| crystal | method | remark | activation barrier relative to the adsorbed reactant [eV] |
|---|---|---|---|
| the reaction Mo(cyclo[CCHCHCHCH])(CH2CHCH2)(CO)2* → Mo(CH2CHCH2)(CO)2* + cyclo[CCHCHCHCH]* on Mo(110) | r2SCAN+rVV10//rev-vdW-DF2 | the same calculation in rev-vdW-DF2 missed its lab check | 0.44 |